Calculated properties

B1 Ca3 N3 (space group P4/mmm), neutral N vacancy (VN) (5-fold site), 28-atom supercell, elemental reference states | r2SCAN meta-GGA (remark: doubtful: it includes the strain energy of another functional's geometry) | energy of formation: 4.46 eV
Hf1 O6 Pb2 Ti1 (space group P4/mmm) | DFT (PBEsol) | ΔEf: -2.51 eV per atom
Te4 Ti5 (space group I4/m), (001) face, slab thickness = 7.4 Å | DFT (PBE) | average nearest-neighbor distance ⟨dNN⟩: 2.732 Å | extent of the slab's atomic coordinates along the surface normal: 6.103 Å | minimum atomic pair distance r_min: 2.688 Å
Al1 As3 Ga2 (space group Pm) | DFT (PBEsol) | V/N: 23.0 Å^3/atom
Al2 C2 Cr3 Zr1 (space group P3m1), substitutional vanadium on the Cr site (site 1 of 3), 1 out of 12 | DFT (PBEsol) | ΔE_sub: -0.68 eV
C1 N5 Zr6 (space group Cmmm), (010) face, slab thickness = 6.9 Å | DFT (PBEsol) | N(E) within ~0.2 eV of EF: 0.253 states/eV per atom
AgAuIn2O4 (space group P-6m2) | DFT (PBEsol) | V/N: 14.6 Å^3/atom
Be1 Mg2 S5 Zn2 (space group R3m), substitutional Cl on the S site (ClS) (next to 1 Be and 3 Zn), 1 out of 20 | DFT-LDA (remark: doubtful) | net spin magnetization integrated over the cell: 0.000 μ_B | max. atomic spin moment ms: 0.000 μ_B
indium monoiodide (InI) (space group Cmcm), (100) face, slab thickness = 4.7 Å | PET-OMAD-S (machine-learned potential) | surface energy: 0.14 J/m^2
Ni1 Pt3 Si4 (space group P21/m), (010) face, slab thickness = 5.3 Å | r2SCAN meta-GGA | average nearest-neighbor distance ⟨dNN⟩: 2.315 Å | extent of the slab's atomic coordinates along the surface normal: 3.540 Å | minimum atomic pair distance r_min: 2.213 Å
Mn1 P2 Ru1 (space group Pmc21), (010) face, slab thickness = 18.3 Å | DFT (PBE) | electron work function: 4.21 eV
Ge3 S2 Sn2 Te3 (space group Cm), (010) face, slab thickness = 8.3 Å | PET-MAD-S 1.6 (machine-learned potential) | surface energy: 0.25 J/m^2